First-principles data

compound	system	method	remark	result
SiH₃Br(ads) on TaSi₂(101̄2) with Si termination	-	detailed balance with unit sticking on r²SCAN+rVV10//rev-vdW-DF2	the same calculation in rev-vdW-DF2 missed its lab check on binding energies	log10 of the desorption rate constant in s⁻¹ (200 °C) 12.1; log10 of the desorption rate constant in s⁻¹ (300 °C) 12.5; log10 of the desorption rate constant in s⁻¹ (400 °C) 12.8
SiF4 adsorbed on β-Si3N4(0001) with 6.0 OH and 6.0 NH per nm²	coverage 0.67 per nm², intact	RPBE-D3//r²SCAN+rVV10	not checked against measurements; the surface is metastable, as it has a lower form	adsorption energy (negative if bound) -0.28 eV